Computed values

[G₀W₀@r2SCAN (with r2SCAN's spin-orbit coupling added)] BaGa2AsH2 (Cm): computed direct QP gap (G₀W₀+SOC) = 1.24 eV, computed G₀W₀+SOC gap difference E_g(direct) − E_g(fundamental) = 0.00 eV
[G₀W₀@r2SCAN (with r2SCAN's spin-orbit coupling added)] Bi2O3 (Iba2): computed direct QP gap (G₀W₀+SOC) = 3.41 eV, computed G₀W₀+SOC gap difference E_g(direct) − E_g(fundamental) = 0.27 eV
[G₀W₀@r2SCAN (with r2SCAN's spin-orbit coupling added)] Al3Na4Ge3O12I sodalite: computed direct QP gap (G₀W₀+SOC) = 6.60 eV, computed G₀W₀+SOC gap difference E_g(direct) − E_g(fundamental) = 0.00 eV
[G₀W₀@r2SCAN (with r2SCAN's spin-orbit coupling added)] Cs2AuF (Pmmm): computed direct QP gap (G₀W₀+SOC) = 3.34 eV, computed G₀W₀+SOC gap difference E_g(direct) − E_g(fundamental) = 0.01 eV
[G₀W₀@r2SCAN] V2O5 (Cc): computed direct QP gap (G₀W₀+SOC) = 3.25 eV, computed G₀W₀+SOC gap difference E_g(direct) − E_g(fundamental) = 0.21 eV
[G₀W₀@r2SCAN (with r2SCAN's spin-orbit coupling added)] CsAsF4 (P2_1): computed direct QP gap (G₀W₀+SOC) = 8.01 eV, computed G₀W₀+SOC gap difference E_g(direct) − E_g(fundamental) = 0.04 eV
[G₀W₀@r2SCAN (with r2SCAN's spin-orbit coupling added)] Ti2PbCaO6 (Amm2): computed direct QP gap (G₀W₀+SOC) = 4.03 eV, computed G₀W₀+SOC gap difference E_g(direct) − E_g(fundamental) = 0.00 eV
[G₀W₀@r2SCAN (with r2SCAN's spin-orbit coupling added)] HgLiKS2 (P3m1): computed direct QP gap (G₀W₀+SOC) = 2.09 eV, computed G₀W₀+SOC gap difference E_g(direct) − E_g(fundamental) = 0.00 eV
[G₀W₀@r2SCAN (with r2SCAN's spin-orbit coupling added)] K3SbSe4 (I-43m): computed direct QP gap (G₀W₀+SOC) = 3.11 eV, computed G₀W₀+SOC gap difference E_g(direct) − E_g(fundamental) = 0.00 eV
[G₀W₀@r2SCAN (with r2SCAN's spin-orbit coupling added)] sanmartinite (WZnO4): computed direct QP gap (G₀W₀+SOC) = 4.51 eV, computed G₀W₀+SOC gap difference E_g(direct) − E_g(fundamental) = 0.00 eV
[G₀W₀@r2SCAN (with r2SCAN's spin-orbit coupling added)] SnCsI2Cl (Pnma): computed direct QP gap (G₀W₀+SOC) = 1.25 eV, computed G₀W₀+SOC gap difference E_g(direct) − E_g(fundamental) = 0.00 eV
[G₀W₀@r2SCAN (with r2SCAN's spin-orbit coupling added)] ZrBaO3 (Imma): computed direct QP gap (G₀W₀+SOC) = 5.22 eV, computed G₀W₀+SOC gap difference E_g(direct) − E_g(fundamental) = 0.00 eV
[G₀W₀@r2SCAN (with r2SCAN's spin-orbit coupling added)] Zn(NH3)CN2 (Pna2_1): computed direct QP gap (G₀W₀+SOC) = 5.53 eV, computed G₀W₀+SOC gap difference E_g(direct) − E_g(fundamental) = 0.00 eV
[G₀W₀@r2SCAN (with r2SCAN's spin-orbit coupling added)] AlTaO4 (P2/c): computed direct QP gap (G₀W₀+SOC) = 6.20 eV, computed G₀W₀+SOC gap difference E_g(direct) − E_g(fundamental) = 0.27 eV
[G₀W₀@r2SCAN (with r2SCAN's spin-orbit coupling added)] InS (Pnnm): computed direct QP gap (G₀W₀+SOC) = 2.68 eV, computed G₀W₀+SOC gap difference E_g(direct) − E_g(fundamental) = 0.31 eV
[G₀W₀@r2SCAN (with r2SCAN's spin-orbit coupling added)] perovskite ZrLaO2N: computed direct QP gap (G₀W₀+SOC) = 3.05 eV, computed G₀W₀+SOC gap difference E_g(direct) − E_g(fundamental) = 0.00 eV